{"formula": "amorphous InGaZnO4", "case": "O atom (neighbours Zn at 1.96 Å (which has 4 O), Zn at 2.03 Å (4 O), In at 2.19 Å (6 O), In at 2.23 Å (6 O); 2.58 Å from the defect) at an O vacancy (charge +2; the missing O was bonded to 1 Ga and 2 Zn; nearest metals Zn at 2.2 Å, Ga at 2.5 Å, Zn at 2.8 Å, Ga at 3.1 Å and Ga at 3.5 Å)", "xc": "r²SCAN with a full core hole", "remark": "such values missed their lab check; a learned potential made the glass", "O K-edge XAS onset shift vs. the same atom in the defect-free structure [eV]": 0.27, "change in oxygen K-edge X-ray absorption centroid energy from that of the same atom without the defect [eV]": -0.30}